DFT results

[r2SCAN] a-InGaZnO₄, O atom (bonded to 1 In, 1 Ga and 1 Zn; 2.88 Å from the defect) at interstitial H (charge -1; as H on metal; nearest metals Ga at 1.6 Å, Zn at 1.8 Å, Ga at 2.9 Å, In at 3.0 Å and Ga at 3.2 Å) (remark: such values missed their lab check; a learned potential made the glass; usually not the lowest form at this charge; the sign means little, as η is near 1): ¹⁷O quadrupolar coupling constant C_Q = -3.77 MHz, asymmetry ηQ of the quadrupole coupling tensor = 0.93
[HSE06 on r2SCAN geometries] amorphous ternary oxide containing indium and zinc in a mole ratio of 2 to 1, O atom (bonded to 4 In; 3.84 Å from the defect) at an O vacancy (charge 0; the missing O was bonded to 2 In and 2 Zn; nearest metals In at 1.7 Å, Zn at 2.2 Å, In at 2.4 Å, Zn at 2.6 Å and Zn at 3.3 Å) (remark: such values missed their lab check; a learned potential made the glass): ¹⁷O quadrupolar coupling constant C_Q = -1.23 MHz
[HSE06 on r2SCAN geometries] amorphous Ga2O3, O atom (bonded to 3 Ga; 3.84 Å from the defect) at interstitial H (charge -1; as a hydroxyl; nearest metals Ga at 2.4 Å, Ga at 2.4 Å, Ga at 2.8 Å, Ga at 3.2 Å and Ga at 3.4 Å) (remark: such values missed their lab check; a learned potential made the glass; metals trap two of the electrons, and in HSE06 such forms are almost never as stable as charge +1; includes a lasting rearrangement of the glass): ¹⁷O quadrupolar coupling constant C_Q = 4.93 MHz
[HSE06 on r2SCAN geometries] amorphous phase of In-Ga-Zn-O with 1:2:1 cation stoichiometry, O atom (bonded to 1 In, 1 Ga and 2 Zn; 2.78 Å from the defect) at an O vacancy (charge +2; the missing O was bonded to 3 Ga; nearest metals Ga at 2.0 Å, Ga at 2.1 Å, Ga at 2.2 Å, Zn at 2.7 Å and Zn at 3.1 Å) (remark: such values missed their lab check; a learned potential made the glass): ¹⁷O quadrupolar coupling constant C_Q = -3.31 MHz
[HSE06 on r2SCAN geometries] amorphous phase of In-Ga-Zn-O with 3:1:2 cation stoichiometry, O atom (bonded to 1 In, 1 Ga and 1 Zn at 1.84 to 2.06 Å), defect-free quenched configuration #5 (remark: such values missed their lab check; a learned potential made the glass): ¹⁷O quadrupolar coupling constant C_Q = 5.79 MHz
[r2SCAN] amorphous ternary oxide containing gallium and zinc in a mole ratio of 2 to 1, O atom (neighbours Ga at 1.84 Å (which has 4 O), Ga at 1.87 Å (5 O), Zn at 2.08 Å (4 O), Zn at 2.17 Å (5 O); 2.47 Å from the defect) at an O vacancy (charge +2; the missing O was bonded to 3 Ga; nearest metals Ga at 2.4 Å, Ga at 2.5 Å, Ga at 2.6 Å, Ga at 2.8 Å and Zn at 3.0 Å) (remark: such values missed their lab check; a learned potential made the glass; includes a lasting rearrangement of the glass): ¹⁷O quadrupolar coupling constant C_Q = 3.19 MHz, asymmetry ηQ of the quadrupole coupling tensor = 0.27
[LAK on r2SCAN geometries] amorphous phase of In-Ga-Zn-O with 1:1:4 cation stoichiometry, O atom (bonded to 1 Ga and 3 Zn; 3.42 Å from the defect) at interstitial H (charge +1; as a hydroxyl; nearest metals Zn at 2.3 Å, Zn at 2.5 Å, Zn at 2.5 Å, In at 2.6 Å and Ga at 2.7 Å) (remark: such values missed their lab check; a learned potential made the glass): ¹⁷O quadrupolar coupling constant C_Q = 1.94 MHz
[HSE06 on r2SCAN geometries] amorphous phase of In-Ga-Zn-O with 2:1:1 cation stoichiometry, O atom (bonded to 1 In, 1 Ga and 1 Zn; 2.25 Å from the defect) at interstitial H (charge -1; as a hydroxyl; nearest metals Ga at 2.4 Å, In at 2.5 Å, In at 2.6 Å, Zn at 2.7 Å and In at 3.0 Å) (remark: such values missed their lab check; a learned potential made the glass; it may ionize in a larger cell; metals trap two of the electrons, and in HSE06 such forms are almost never as stable as charge +1): ¹⁷O quadrupolar coupling constant C_Q = 4.67 MHz
[r2SCAN] amorphous In-Ga-Zn oxide (In:Ga:Zn = 4:2:3), O atom (bonded to 2 In and 1 Zn; 3.27 Å from the defect) at interstitial H (charge +1; as a hydroxyl; nearest metals Zn at 2.4 Å, In at 2.4 Å, In at 2.7 Å, In at 2.8 Å and In at 3.0 Å) (remark: such values missed their lab check; a learned potential made the glass): ¹⁷O quadrupolar coupling constant C_Q = 4.85 MHz, asymmetry ηQ of the quadrupole coupling tensor = 0.37
[HSE06 on r2SCAN geometries] amorphous ternary oxide containing indium and gallium in a mole ratio of 3 to 1, O atom (bonded to 3 In; 3.53 Å from the defect) at an O vacancy holding one H (charge -1; as H on metal; the missing O was bonded to 1 In and 2 Ga; nearest metals Ga at 1.7 Å, Ga at 1.9 Å, In at 2.0 Å, In at 3.2 Å and Ga at 3.2 Å) (remark: such values missed their lab check; a learned potential made the glass; it may ionize in a larger cell; metals trap two of the electrons, and in HSE06 such forms are almost never as stable as charge +1): ¹⁷O quadrupolar coupling constant C_Q = 5.81 MHz
[r2SCAN] amorphous phase of In-Ga-Zn-O with 10:1:1 cation stoichiometry, O atom (bonded to 3 In and 1 Ga; 2.47 Å from the defect) at interstitial H (charge +1; as a hydroxyl; nearest metals In at 2.5 Å, In at 2.6 Å, In at 2.7 Å, In at 2.9 Å and In at 3.1 Å) (remark: such values missed their lab check; a learned potential made the glass; includes a lasting rearrangement of the glass): ¹⁷O quadrupolar coupling constant C_Q = 2.69 MHz, asymmetry ηQ of the quadrupole coupling tensor = 0.64
[r2SCAN] amorphous ternary oxide containing indium and gallium in a mole ratio of 1 to 1, O atom (bonded to 1 In and 3 Ga; 3.30 Å from the defect) at an O vacancy (charge 0; the missing O was bonded to 3 In and 1 Ga; nearest metals Ga at 1.8 Å, In at 1.8 Å, In at 2.2 Å, In at 2.5 Å and Ga at 3.3 Å) (remark: such values missed their lab check; a learned potential made the glass): ¹⁷O quadrupolar coupling constant C_Q = -3.20 MHz, asymmetry ηQ of the quadrupole coupling tensor = 0.81
[LAK on r2SCAN geometries] amorphous In-Ga-Zn oxide (In:Ga:Zn = 1:4:1), O atom (bonded to 3 Ga; to 2 In and 1 Ga without the defect; 2.61 Å from the defect) at interstitial H (charge -1; as a hydroxyl; nearest metals Ga at 2.4 Å, Ga at 2.5 Å, In at 2.6 Å, Ga at 2.7 Å and In at 2.9 Å) (remark: such values missed their lab check; a learned potential made the glass; metals trap two of the electrons, and in HSE06 such forms are almost never as stable as charge +1; includes a lasting rearrangement of the glass): ¹⁷O quadrupolar coupling constant C_Q = 4.96 MHz
[r2SCAN] amorphous phase of In-Ga-Zn-O with 4:1:1 cation stoichiometry, O atom (bonded to 1 In, 1 Ga and 2 Zn; 2.77 Å from the defect) at an O vacancy holding one H (charge -1; as H on metal; the missing O was bonded to 3 In and 1 Zn; nearest metals Ga at 1.7 Å, In at 1.7 Å, In at 2.5 Å, In at 2.9 Å and Zn at 3.2 Å) (remark: such values missed their lab check; a learned potential made the glass; metals trap two of the electrons, and in HSE06 such forms are almost never as stable as charge +1): ¹⁷O quadrupolar coupling constant C_Q = -2.37 MHz, asymmetry ηQ of the quadrupole coupling tensor = 0.50
[LAK on r2SCAN geometries] a-In₂O₃, O atom (bonded to 4 In; 3.43 Å from the defect) at an O vacancy holding one H (charge +1; as H on metal; the missing O was bonded to 3 In; nearest metals In at 1.6 Å, In at 2.2 Å, In at 2.4 Å, In at 3.1 Å and In at 3.8 Å) (remark: such values missed their lab check; a learned potential made the glass; includes a lasting rearrangement of the glass; the sign means little, as η is near 1): ¹⁷O quadrupolar coupling constant C_Q = 1.73 MHz
[r2SCAN] amorphous In-Ga-Zn oxide (In:Ga:Zn = 2:2:1), O atom (bonded to 3 In and 1 Ga; to 3 In without the defect; 3.15 Å from the defect) at interstitial H (charge -1; as a hydroxyl; nearest metals Ga at 2.4 Å, In at 2.6 Å, In at 2.7 Å, In at 3.2 Å and In at 3.2 Å) (remark: such values missed their lab check; a learned potential made the glass; metals trap two of the electrons, and in HSE06 such forms are almost never as stable as charge +1; includes a lasting rearrangement of the glass): ¹⁷O quadrupolar coupling constant C_Q = -1.29 MHz, asymmetry ηQ of the quadrupole coupling tensor = 0.24
[HSE06 on r2SCAN geometries] amorphous In-Zn oxide (In:Zn = 1:3), O atom (neighbours Zn at 2.05 Å (which has 4 O), Zn at 2.05 Å (4 O), Zn at 2.13 Å (3 O), In at 2.16 Å (5 O); 1.91 Å from the defect) at an O vacancy (charge 0; the missing O was bonded to 1 In and 3 Zn; nearest metals Zn at 1.4 Å, Zn at 1.8 Å, In at 2.0 Å, Zn at 2.5 Å and Zn at 3.1 Å) (remark: such values missed their lab check; a learned potential made the glass; the structure isn't a minimum in HSE06): ¹⁷O quadrupolar coupling constant C_Q = 2.86 MHz, asymmetry ηQ of the quadrupole coupling tensor = 0.51
[LAK on r2SCAN geometries] amorphous ternary oxide containing indium and gallium in a mole ratio of 2 to 1, O atom (bonded to 3 In; 3.51 Å from the defect) at an O vacancy holding one H (charge +1; as H on metal; the missing O was bonded to 1 In and 2 Ga; nearest metals Ga at 2.1 Å, Ga at 2.5 Å, In at 3.1 Å, Ga at 3.2 Å and Ga at 3.6 Å) (remark: such values missed their lab check; a learned potential made the glass): ¹⁷O quadrupolar coupling constant C_Q = 5.62 MHz
[r2SCAN with semicore states] amorphous In-Ga-Zn oxide (In:Ga:Zn = 1:1:2), O atom (bonded to 1 In, 1 Ga and 1 Zn at 1.82 to 2.08 Å), defect-free, quenched sample 1 (remark: such values missed their lab check; a learned potential made the glass): ¹⁷O quadrupolar coupling constant C_Q = 4.87 MHz
[HSE06 on r2SCAN geometries] amorphous phase of In-Ga-Zn-O with 1:3:2 cation stoichiometry, O atom (bonded to 3 Ga and 1 Zn; 3.16 Å from the defect) at an O vacancy (charge +2; the missing O was bonded to 3 Ga; nearest metals Ga at 1.9 Å, Ga at 1.9 Å, Ga at 2.4 Å, Zn at 2.7 Å and Zn at 3.1 Å) (remark: such values missed their lab check; a learned potential made the glass): ¹⁷O quadrupolar coupling constant C_Q = 1.20 MHz
[HSE06 on r2SCAN geometries] amorphous ternary oxide containing indium and zinc in a mole ratio of 1 to 5, O atom (bonded to 2 In and 2 Zn; 3.06 Å from the defect) at an O vacancy holding two H (charge +2; as one H on metal and a hydroxyl; the missing O was bonded to 3 In; nearest metals In at 2.1 Å, In at 2.2 Å, In at 2.9 Å, Zn at 3.5 Å and In at 3.6 Å) (remark: such values missed their lab check; a learned potential made the glass): ¹⁷O quadrupolar coupling constant C_Q = -3.89 MHz
[LAK on r2SCAN geometries] amorphous phase of In-Ga-Zn-O with 3:1:1 cation stoichiometry, O atom (bonded to 4 In; 3.67 Å from the defect) at an O vacancy (charge 0; the missing O was bonded to 1 In and 2 Ga; nearest metals Ga at 1.6 Å, In at 1.7 Å, Ga at 2.4 Å, Zn at 2.6 Å and In at 3.4 Å) (remark: such values missed their lab check; a learned potential made the glass): ¹⁷O quadrupolar coupling constant C_Q = -1.56 MHz
[LAK on r2SCAN geometries] amorphous ternary oxide containing gallium and zinc in a mole ratio of 1 to 1, O atom (bonded to 3 Ga at 1.85 to 2.03 Å), defect-free quenched configuration #1 (remark: such values missed their lab check; a learned potential made the glass): ¹⁷O quadrupolar coupling constant C_Q = 4.61 MHz
[r2SCAN with semicore states] amorphous Ga-Zn oxide (Ga:Zn = 5:1), O atom (bonded to 3 Ga at 1.83 to 1.97 Å), defect-free, quenched sample 1 (remark: such values missed their lab check; a learned potential made the glass): ¹⁷O quadrupolar coupling constant C_Q = 3.40 MHz
[HSE06 on r2SCAN geometries] amorphous In-Zn oxide (In:Zn = 5:1), O atom (bonded to 4 In; to 3 In without the defect; 3.67 Å from the defect) at interstitial H (charge +1; as a hydroxyl; nearest metals Zn at 2.6 Å, In at 2.7 Å, Zn at 2.8 Å, In at 2.9 Å and In at 3.2 Å) (remark: such values missed their lab check; a learned potential made the glass): ¹⁷O quadrupolar coupling constant C_Q = 4.15 MHz